Computed values

PET-OMAD-S (machine-learned potential) gives a (100)-oriented TiCu2 surface in Cmcm (7.9 Å thick layer) a surface energy σ of 2.2 J/m^2.
r2SCAN+D3(BJ) predicts that a (11-20)-oriented CsTiO6I surface in P312 (10.4 Å thick layer) has a surface energy σ of 0.7 J/m^2.
PET-MAD-S 1.6 (machine-learned potential) predicts that a (010)-oriented ZrRhGe surface in Pnma (8.0 Å thick layer) has a surface energy σ of 2.2 J/m^2.
DFT (r2SCAN) gives the (101) surface of CoAuSn4 in P4/mmm (7.4 Å film) a surface energy σ of 0.5 J/m^2.
DFT (r2SCAN) gives a (100)-oriented AgCd2AlO4 surface in I-42m (5.1 Å thick layer) a surface energy σ of 1.3 J/m^2.
DFT-PBEsol predicts that a (001)-oriented CrRu2 surface in C2/m (6.0 Å thick layer) has a surface energy σ of 3.5 J/m^2.
MS0 predicts that a (110)-oriented La3Ag2Al4 surface in C2/m (8.5 Å thick layer) (remark: doubtful: it includes the strain energy of another functional's geometry) has a surface energy σ of 1.0 J/m^2.
PET-OMAD-S (machine-learned potential) gives the (001) surface of monoclinic GeO2 in P21/c (4.4 Å film) a surface energy σ of 1.5 J/m^2.
N12 predicts that a (10-10)-oriented La3AuGa3Ge2 surface in P-62m (6.3 Å thick layer) (remark: doubtful: it includes the strain energy of another functional's geometry) has a surface energy σ of 1.0 J/m^2.
r2SCAN+SOC gives the (11-20) surface of Ta2Nb2CN3 in P-3m1 (7.7 Å film) (remark: doubtful: it includes the strain energy of another functional's geometry) a surface energy σ of 2.5 J/m^2.
DFT (LDA) gives a (10-11)-oriented triiron aluminide surface in P6_3/mmc (9.0 Å thick layer) (remark: doubtful: it includes the strain energy of another functional's geometry) a surface energy σ of 2.8 J/m^2.
DFT-PBEsol gives a (110)-oriented La3AuGa2 surface in P4/mmm (5.3 Å thick layer) a surface energy σ of 0.9 J/m^2.
GAM predicts that a (11-20)-oriented SrMg2Zn2In2 surface in R-3m (9.2 Å thick layer) (remark: doubtful: it includes the strain energy of another functional's geometry) has a surface energy σ of 0.4 J/m^2.
DFT-PBEsol gives the (110) surface of HfTi2C2N in I4mm (4.4 Å film) a surface energy σ of 1.8 J/m^2.
PBEsol+D3 gives a (010)-oriented CuGa2AsSe2 surface in Cmc2_1 (3.4 Å thick layer) (remark: doubtful: it includes the strain energy of another functional's geometry) a surface energy σ of 0.5 J/m^2.
SevenNet-l3i5 (machine-learned potential) predicts that the (001) surface of α-Sr2CrO4 in I4/mmm (12.6 Å film) has a surface energy σ of 0.5 J/m^2.
MACE-MPA-0 (machine-learned potential) predicts that a (100)-oriented CoGa2 surface in I4/mmm (7.9 Å thick layer) has a surface energy σ of 1.2 J/m^2.
DFT (r2SCAN) predicts that a (010)-oriented SrZn2Sn2 surface in P2_1/m (6.8 Å thick layer) has a surface energy σ of 0.7 J/m^2.
hybrid DFT (HSE06) gives a (010)-oriented SrPtCuAl5 surface in Imm2 (18.2 Å thick layer) (remark: doubtful: it includes the strain energy of another functional's geometry) a surface energy σ of 1.3 J/m^2.
hybrid DFT (HSE06) gives a (11-20)-oriented ordered Ba0.5Sr0.5F surface in R-3m (6.6 Å thick layer) (remark: doubtful: it includes the strain energy of another functional's geometry) a surface energy σ of 0.4 J/m^2.
hybrid DFT (HSE06) gives a (100)-oriented CuGe2P3 surface in Imm2 (7.6 Å thick layer) (remark: doubtful: it includes the strain energy of another functional's geometry) a surface energy σ of 0.8 J/m^2.
EAM (force field) gives a (110)-oriented Ti5Pt4Pd surface in P4/mmm (5.9 Å thick layer) a surface energy σ of 1.7 J/m^2.
PET-OMAD-S (machine-learned potential) gives a (100)-oriented Mg5LaY2 surface in I4/mmm (10.6 Å thick layer) a surface energy σ of 0.8 J/m^2.
DFT (r2SCAN) gives the (010) surface of Ga2Al3As5 in Cm (8.0 Å film) a surface energy σ of 0.8 J/m^2.
DFT (r2SCAN) gives a (11-20)-oriented CaCuSb surface in P6_3/mmc (8.8 Å thick layer) a surface energy σ of 0.9 J/m^2.
DFT-PBEsol predicts that the (101) surface of CaNi4Si2 in I4/mcm (7.6 Å film) has a surface energy σ of 1.8 J/m^2.
MEAM (force field) gives the (100) surface of MnCo3 in I4/mmm (6.9 Å film) a surface energy σ of 2.0 J/m^2.
DFT (r2SCAN) predicts that a (10-10)-oriented Ca3AuSn3Ge2 surface in P-62m (13.0 Å thick layer) has a surface energy σ of 0.5 J/m^2.
DFT-PBEsol predicts that a (100)-oriented VNi2Ga surface in I4/mmm (7.8 Å thick layer) has a surface energy σ of 2.1 J/m^2.
HISS predicts that a (11-20)-oriented PtAg2Cu3 surface in R3m (8.1 Å thick layer) (remark: doubtful: it includes the strain energy of another functional's geometry) has a surface energy σ of 1.3 J/m^2.
optPBE-vdW gives a (010)-oriented PtPdTe2Se2 surface in Pc (19.6 Å thick layer) (remark: doubtful: it includes the strain energy of another functional's geometry) a surface energy σ of 0.4 J/m^2.
r2SCAN+rVV10 predicts that a (110)-oriented copper sesquioxide surface in Fdd2 (11.2 Å thick layer) has a surface energy σ of 1.8 J/m^2.